{"compound": "OH adsorbate on a distorted, bare cubic TaN(100) slab", "system": "not dissociated, surface concentration 0.65E14 cm-2", "method": "RPBE", "remark": "the thin slab distorts; the surface is metastable, as it has a lower form", "shortest bond from adsorbate O to surface Ta [Å]": 1.97}
{"compound": "NO/Ta(110), clean surface", "system": "not dissociated, surface concentration 0.81E14 cm-2", "method": "r²SCAN+rVV10", "remark": "at best metastable, as a reacted form is lower in r2SCAN+rVV10", "shortest bond from adsorbate O to surface Ta [Å]": 2.22, "shortest bond from adsorbate N to surface Ta [Å]": 2.02, "largest adsorption-induced change in N-O bond length [Å]": 0.282}